Computed values

- Zr2Ti2NbN5 [Immm], at 16 GPa: LAK volume 11 Å³/atom
- ordered Sc0.5Ga0.5N [P3m1]: PET-OMat-S (machine-learned potential) volume 13 Å³/atom
- cubic Li3Bi: DFT (PBE) calculated smallest direct gap 0.990 eV
- TlBiSe2 [R-3m], +2% biaxial strain in the (0001) plane, other dimensions held: DFT (PBEsol) mean distance to the nearest neighbour 3.041 Å, shortest distance from Se to its first shell of neighbours 2.976 Å, longest distance from Se to its first shell of neighbours 3.234 Å
- rutile SnO2 [P42/mnm], +2% biaxial strain in the (001) plane: DFT (PBE) (remark: without LO-TO splitting) highest zone-center phonon 652 cm-1 [experiment: unstrained SnO2 (rutile, P42/mnm): highest zone-centre phonon 782 cm⁻¹ (single crystal, B2g, Raman active)]
- Cu2In2S3Se [C2], +1% uniaxial strain along [010]: DFT (PBE) energy relative to the unstrained cell 0.220 meV/atom, uniaxial stress, positive in tension 0.412 GPa
- B4NP3 [R3m]: DFT (PBE) bulk modulus 180 GPa
- Sn3N4 [P31c]: MACE-MPA-0 (machine-learned potential) formation energy 0.2 eV/atom